Simulation summary

r2SCAN+rVV10 run on hexagonal Y6AlTe2 [No. 189] finished: spontaneous magnetization = 0.13 T, spin polarisation at the Fermi level = -32 %
DFT (r2SCAN) run on La2AuGe3 [C2/m] finished: ρλ product along the least favorable axis = 34.8 ×10⁻¹⁶ Ω m²
DFT (r2SCAN) run on monoclinic MnAuSb2 [No. 6] finished: E_f = -0.06 eV per atom
r2SCAN+rVV10 shifted to the HSE06 gap run on monoclinic In2ZrI4Cl2 [No. 12] finished: 589 nm refractive index for polarization 26° off the c-axis = 2.48, refractive index nb at 589 nm = 2.70, principal refractive index at 589 nm (19° from a) = 2.78
DFT (r2SCAN) run on orthorhombic Sc2HfPd5 [No. 55] finished: density of states at the Fermi level = 0.54 per eV per atom
hybrid DFT (HSE06) run on orthorhombic gallium arsenate [No. 63] finished: calculated band gap = 4.01 eV
DFT (r2SCAN) run on tetragonal Ba2Au3Sn4Bi [No. 115] finished: ρλ product along the least favorable axis = 93.2 ×10⁻¹⁶ Ω m²
DFT (r2SCAN) run on pyrite-type palladium disulfide finished: Pd 4d electron count per atom (filled states) = 9.0, normalized first moment of the occupied Pd 4d projected density of states about EF = -3.29 eV, S 3p electron count per atom (filled states) = 4.2, normalized first moment of the occupied S 3p projected density of states about EF = -5.10 eV
r2SCAN shifted to the HSE06 gap run on orthorhombic Pm2GaSbO7 [No. 74] finished: static index of refraction (electronic only) = 1.98, optical permittivity ε_opt = 3.93, refractive index at a wavelength of 589 nm = 2.02, long-wavelength Δn = 0.027, birefringence at a wavelength of 589 nm = 0.029, Abbe number Vd = 39
DFT (r2SCAN) run on monoclinic Ca5NpN5 [No. 12] finished: minimum neptunium–nitrogen bond distance d_min = 2.13 angstrom, minimum calcium–nitrogen bond distance d_min = 2.41 angstrom
DFT (r2SCAN) run on orthorhombic ScMoAl2 [No. 71] finished: B0 = 129 GPa
r2SCAN+rVV10 run on rhombohedral Ca2SCl2 [No. 166] finished: electron effective mass in the ab plane = 0.60 m0, electron effective mass along [001] = 4.9 m0
DFT (r2SCAN) run on tetragonal Ba3Ru2O7 [No. 139] finished: hyperbolic bandwidth = 0.41 eV, interband ε2 averaged over 800–2500 nm = 5.5
DFT (r2SCAN) run on orthorhombic Rh5Zn6Ga [No. 71] finished: σ_abs/V for a small spherical nanoparticle in water at λ = 400–700 nm = 19 μm²/μm³, σ_abs/V for a small spherical nanoparticle in water at λ = 700–1350 nm = 4.9 μm²/μm³
DFT (r2SCAN) run on cubic FeRuIrAl [No. 216] finished: σ_abs/V for a small spherical nanoparticle in water at λ = 400–700 nm = 8.2 μm²/μm³, σ_abs/V for a small spherical nanoparticle in water at λ = 700–1350 nm = 5.0 μm²/μm³
DFT (r2SCAN) run on tetragonal CuAg2Au [No. 99] finished: Vzz(Cu) = -0.40 ×10²¹ V/m², copper electric field gradient (EFG) asymmetry parameter = 0.00, abs(CQ) for Cu = 2.15 MHz, highest ν_NQR(Cu) = 1.08 MHz